DFT results

compound, space group, system, theory, remark, result
reaction Me-amd* → CH3NC(CH3)NCH2* + H* on Sc/Si-terminated ScSi(010) (axes c < a < b), -, "Me-amd: N,N'-dimethylacetamidinate", rev-vdW-DF2, -, "length of the breaking C-H bond in the transition state 1.84 Å; imaginary frequency of the transition state (magnitude, rigid slab) 794 cm⁻¹; net charge on the adsorbate at the saddle point (Bader partitioning) -1.33 e; zero-point energy correction to the forward activation energy -0.22 eV"
H2O2* → OOH* + H* on Rh(111) already carrying 11.9 × 10¹⁴ O adatoms/cm², -, 1.01 nm² of surface per periodic cell, RPBE//rev-vdW-DF2, "the layer rearranges into a higher form than its reference, and a lower one may exist; an adsorbed state may be short-lived", transition-state energy relative to the separately adsorbed products 0.11 eV
gas-phase dissociative ionization e⁻ + CoH(iPr-amd) → CoH + iPr-amd⁺ (rearranged) + 2 e⁻, -, "iPr-amd: N,N'-diisopropylacetamidinato", ωB97M-V//ωB97X-D3(BJ), not checked against measurements, thermochemical threshold at 0 K 9.04 eV
α-cristobalite SiO2(101) with 4.9 single silanols per nm², -, "reaction Mg-O-H* + SiH3(NiPr2) → Mg-O-SiH3* + HNiPr2 (next cycle's ligand exchange; following O-H* + MgCp2 → O-Mg(C5H5)* + CpH and then O-Mg(C5H5)* + H2O → O-Mg(OH)* + CpH; the grafted Mg is bonded to two O and one OH of the surface), 1.63 nm² cell", r2SCAN+rVV10, the reference surface relaxed to a lower form; the starting fragment isn't quite the equation's; the surface rearranged as it relaxed, vacuum-aligned highest occupied eigenvalue of the initial slab -6.63 eV; pre-reaction slab LUMO (vs. vacuum) -1.09 eV; vacuum-aligned highest occupied eigenvalue of the slab in the final state without any gas-phase product -6.88 eV; E_LUMO of the reacted slab vs. vacuum (any gas-phase product removed) -1.36 eV
C, Fd-3m, "interstitial B, net spin 1 μB at charge 0 and 0 μB at charge -1", HISS, the same atoms are lower as another defect; may be a broken-symmetry spin state; it has rearranged away from the named sites; such values missed their lab check, "vertical transition energy for radiative electron capture, initial charge state 0 2.14 eV; vertical defect-to-conduction-band transition energy, initial charge -1 3.10 eV; vertical transition energy for radiative hole capture, initial charge state -1 2.92 eV; vertical photoionisation energy for hole release from charge state 0 3.88 eV"
"InGaZnO4 (amorphous, quench rate = 270 K/ps)", -, "In atom (neighbours O at 2.03, 2.07, 2.15, 2.22 and 2.27 Å; nearest metal Ga at 3.01 Å; 2.2 Å from the defect) at an O vacancy (charge +2; the missing O was bonded to 1 In, 1 Ga and 1 Zn; nearest metals Zn at 1.9 Å, In at 2.2 Å, Zn at 2.5 Å, Ga at 3.1 Å and Zn at 3.4 Å)", r²SCAN, "not checked against measurements; a learned potential made the glass; includes a lasting rearrangement of the glass; without the cell's charged background, about 0.2 eV higher per unit of positive charge; with the core hole its sign may differ", "initial-state In 1s core-level shift (CLS) from the mean In binding energy in the defect-free film 0.12 eV; In 1s binding energy shift without final-state effects, relative to the same atom in the absence of the defect 0.69 eV"
the aqueous cleavage of the Zr-O bond of Zr(OH)F2-OZr(OH)3 (a cluster model of ZrO2) by HF with H3O⁺, -, "3 further explicit waters, etchant at 1 mol/L, its parts already together, a path on which the metal first binds the new group", ωB97M-V/SMD//B3LYP-D4, "this method missed its lab check; includes the metal's uptake of water; the metal may hold too few waters; forms with a further bridge, which can be much lower, were left out", "Gibbs energy change ΔG for forming the prereaction complex from the separated reactants at 25 °C -148.1 kJ mol⁻¹; ΔG‡(TS1) vs. separated reactants (Zr–F formation, 25 °C) -120.8 kJ mol⁻¹; ΔG for forming the first intermediate, with the bond unbroken and a new non-water ligand on the metal, from the separate reactants at 25 °C -185.4 kJ mol⁻¹; Gibbs energy ΔG at 25 °C of transition state 2 (2 hydrogen transfers) referenced to infinitely separated reactants -139.9 kJ mol⁻¹; relative Gibbs energy ΔG of INT2 (bond uncleaved, incoming non-water group bound to the metal, 25 °C, separated reactants as zero) -190.8 kJ mol⁻¹; ΔG‡ for Zr-O bond cleavage via TS3 measured from the separated reactants at 25 °C -135.9 kJ mol⁻¹"
SiO2 on Si0.5Ge0.5(001) strained to Si, -, O atom (bonded to 2 Si at 1.62 to 1.64 Å with an angle of 132°; 3.1 Å from the defect's centre; 2.9 Å into the amorphous SiO2 from the interface) at an O vacancy (charge 0; 0.2 Å into the Si0.5Ge0.5 from the interface) in a stack, HSE06, one small model of the interface; the alloy is an ordered stand-in, ground-state intrinsic atomic orbital (IAO) charge on the oxygen atom -0.92 e
m-HfO2, -, "Ca replacing Hf next to Nb replacing Hf, lowest-energy configuration for each charge state", DD-r2SCAN, the supercell may bias an open shell's anisotropy; not checked against measurements, "biaxial strain coefficient of the formation energy ((001) plane, tensile strain positive) in charge state -2, Fermi energy at the valence-band maximum -189 meV/%; strain coefficient of the formation energy for uniaxial stress along [100], tension positive, charge state q = -2, EF = VBM -134 meV/%"
"Si(100)-(2×1), with one Br on each dimer atom", -, "one impact of a neutral 25 eV Xe atom, incident along the normal, on a line that passes 0.93 Å from Br 2.1 Å above the top and 0.70 Å from Si at the top, slab at 0 K, depths below the host's highest atom, negative above it", r2SCAN molecular dynamics, "one trajectory, not a mean", total kinetic energy of the slab atoms after 65 fs 14.53 eV; total kinetic energy of the slab atoms after 85.4 fs 15.12 eV; total kinetic energy of the slab atoms after 139.3 fs 10.27 eV; total kinetic energy of the slab atoms after 223.3 fs 8.04 eV; total kinetic energy of the slab atoms after 301.3 fs 5.65 eV; total kinetic energy of the slab atoms after 367.3 fs 5.66 eV
anatase TiO2, I41/amd, "N on O's site next to Y on Ti's site, charge -1, spin 1/2, about C2v symmetry, nucleus: O with 3 Ti at 1.92 to 1.98 Å, 2.93 Å from the atom with the most spin, mean of 2 alike", r2SCAN on HSE06 geometries, this charge is never the stable one, ¹⁷O quadrupole coupling constant -1.51 MHz; net spin within the atom's Voronoi cell -0.002 electrons
a-In–Ga–Zn–O with cation ratio In:Ga:Zn = 3:2:1, -, "In atom (bonded to 6 O at 2.08 to 2.35 Å), defect-free quenched configuration #3", r²SCAN, "such values missed their lab check, which had only other elements; a learned potential made the glass", ¹¹⁵In quadrupolar coupling constant C_Q -238 MHz; electric field gradient asymmetry parameter 0.42
CH4 adsorbed on clean zinc-blende ZnS(110), -, "adsorbed without dissociation, 0.82/nm²", HSE06-D3//r2SCAN+rVV10, the same calculation in r2SCAN+rVV10 missed its lab check, ΔE_ads (negative means binding) -0.24 eV
reaction Ti(CH3NCH2)(N(CH3)2)3* → Ti(N(CH3)2)3* + CH3NCH2* on Si/Ti-terminated Ti5Si3(0001), -, -, harmonic transition-state theory on RPBE//rev-vdW-DF2, "the program warned about an electronic state; no saddle, as the path falls straight to the products", "log10 of the forward rate constant in s⁻¹ at 200 °C 9.7; log10 of the forward rate constant in s⁻¹ at 300 °C 10.1; log10 of the forward rate constant in s⁻¹ at 400 °C 10.5; 300 °C reverse rate constant per site at unit coverages, log10(k/s⁻¹) -0.1"
the gas-phase protolysis SiF4 + PH3 → PH2SiF3 + HF, -, -, ωB97X-D3(BJ), -, "ΔSr(T = 298 K, P = 1 bar) 17.7 J/(mol K); ΔZPVE from reactants to products 0.3 kJ mol⁻¹"
amorphous oxide of In and Zn in the atomic ratio 1:5, -, "Zn atom (bonded to 4 O; 3.35 Å from the defect) (the higher in coupling of 2 such) at an O vacancy (charge 0; the missing O was bonded to 2 In and 2 Zn; nearest metals In at 1.7 Å, Zn at 1.9 Å, Zn at 2.1 Å, In at 2.9 Å and Zn at 3.2 Å)", HSE06 on r2SCAN geometries, such values missed their lab check; a learned potential made the glass; it may ionize in a larger cell, ⁶⁷Zn quadrupole coupling C_Q (eQV_zz/h) 16.1 MHz
amorphous oxide of Ga and Zn in the atomic ratio 1:2, -, "Ga atom (bonded to 5 O at 1.86 to 2.05 Å), defect-free quenched configuration #5", HSE06 on r2SCAN geometries, such values missed their lab check; a learned potential made the glass, ⁷¹Ga quadrupolar coupling constant C_Q 13.6 MHz
the reaction AlH2* → AlH* + H* on Al/Cu-terminated η2-CuAl(001) (axes b < c < a), -, -, harmonic transition-state theory on r2SCAN+rVV10//rev-vdW-DF2, the same calculation in rev-vdW-DF2 missed its lab check on barriers, "log10 of the forward rate constant in s⁻¹ at 200 °C 7.1; log10 of the forward rate constant in s⁻¹ at 300 °C 8.2; log10 of the forward rate constant in s⁻¹ at 400 °C 9.0; 300 °C reverse rate constant per site at unit coverages, log10(k/s⁻¹) 9.8"
a-In–Ga–Zn–O with cation ratio In:Ga:Zn = 3:1:1, -, "O atom (bonded to 1 In, 1 Ga and 1 Zn at 1.81 to 2.11 Å), defect-free quenched configuration #6", HSE06 on r2SCAN geometries, such values missed their lab check; a learned potential made the glass, ¹⁷O quadrupolar coupling constant C_Q 5.92 MHz
NTa2, "P-31m, #162", "Fe diffusing by the vacancy mechanism, Ta-site species + V_Ta pair, chemical-potential range cut off by elemental precipitation or spontaneous vacancies, stability against other compounds not imposed", r²SCAN, this method missed its lab check; diffusion in real samples may be far faster, "activation energy of diffusion with equilibrium vacancies, Ta-rich 5.52 eV; activation energy of diffusion with equilibrium vacancies, N-rich 3.97 eV"
the product complex of the gas-phase protolysis WBr5 + HN(CH3)2 → W(N(CH3)2)Br4 + HBr, -, doublet, ωB97X-D3(BJ), -, W–Br distance (bond broken in the reaction) 4.52 Å; tungsten-bromine bond order from Mayer analysis for the bond that the reaction breaks 0.03; H–N distance (bond broken in the reaction) 2.21 Å; hydrogen-nitrogen bond order from Mayer analysis for the bond that the reaction breaks 0.00; r(W–N) for the bond made in the reaction 1.94 Å; Mayer bond index of the W-N bond that the reaction creates 1.25
the reaction AlH(CH3)2* → Al(CH3)2* + H* on Al/Co-terminated CoAl(110) precovered with 14.3 Al per nm², -, 0.91 nm² cell, harmonic transition-state theory on RPBE//rev-vdW-DF2, -, reactive sticking coefficient at 300 °C (log10) 0.0
4H-CSi, "P6_3mc, #186", "S replacing C next to a Si monovacancy, 4H polytype, charge -1, spin 1/2, on the hexagonal site of C and the quasi-cubic site of Si, about C1 symmetry, nucleus: Si with 4 C at 1.84 to 1.91 Å, 1.84 Å from the atom with the most spin", r2SCAN on HSE06 geometries, -, net spin within the atom's Voronoi cell 0.001 electrons
otherwise clean Si0.25Ge0.75(001)-2×1, -, "band of the Si-H stretch of SiH bonded to two Ge and Si (2 modes per cell) at the reacting site before the step H* + H* → H2(g) (at the two atoms of one dimer (Si-H and Si-H)), cell covering 2.5 square nanometres", PBEsol, not checked against measurements, out-of-plane IR intensity per cell 25 km/mol